First-principles data

* MnIr3 (R-3m): r2SCAN meta-GGA B0 286 GPa
* Li2Al3AsS4 (I-4m2), (101) slab: r2SCAN meta-GGA surface energy σ 0.8 J/m²
* CoSi2P3 (Imm2), double counting: fixed, bands: pbesol, kelvin: 600: PBEsol+DMFT at 600 K with a fixed double counting, paramagnetic DMFT spectral gap in the paramagnetic state 0.0 eV, mass renormalisation factor within DMFT 1.40, γ per formula unit (DMFT) 9.9 mJ/(mol K²), maximum persistent local moment μ_loc (one Cartesian component, paramagnetic DMFT) 0.35 μ_B, max. local √⟨m_z²⟩ (DMFT) 1.38 μ_B
* ZnNi2ZrO5 (P21/c): r²SCAN+U E_f -2.1 eV atom⁻¹
* Zn2In2Se5 (P21): r²SCAN+rVV10 ρ_calc 5.38 g cm⁻³, energy above the convex hull of competing phases 13 meV/atom, cohesion energy 3.21 eV atom⁻¹
* Ba2BiCoO5 (P21): r²SCAN+U atomic volume 17 Å³ per atom
* B2 RbCl: AFQMC on cohesion (against r²SCAN+rVV10) AFQMC correction to E_coh -0.02 eV atom⁻¹
* FeIr4Al3 (P4/mmm): r2SCAN meta-GGA modulus of rigidity (G) 126 GPa, tensile modulus 325 GPa
* Y6CrTe2 (P-62m), (11-20) slab: r2SCAN meta-GGA surface energy σ 0.9 J/m²
* MgBe5N4 (R3m): HSE06 hybrid DFT calculated minimum direct band gap 4.99 eV
* PbNi2SnO6 (R3): r²SCAN+U atomic volume 11 Å³ per atom
* SrMnGeO5 (Cmce): PET-OMat, harmonic, on a structure that the potential relaxed and DFT didn't lowest Γ-point optical phonon frequency from a machine-learned potential (negative if imaginary) 40 cm^-1, ω_max(Γ) (MLIP, no LO-TO splitting) 789 cm^-1, lowest cell-doubling zone-boundary phonon frequency (MLIP, imaginary modes shown as negative) 25 cm^-1, frequency of the most unstable phonon mode with a machine-learned interatomic potential (negative, or 0 if all modes are stable) 0 cm^-1, MLIP maximum phonon frequency 789 cm^-1, average phonon frequency from a machine-learning interatomic potential 357 cm^-1